Simulation summary

Bi$_2$InSe$_4$I [R3m] by r2SCAN+rVV10 → volume 31.5 Å³ per atom
Ba2La2N3Br [R-3m] by r2SCAN+rVV10 → density 6.13 g/cm³, energy above competing phases 41 meV/atom, cohesive energy 5.10 eV/atom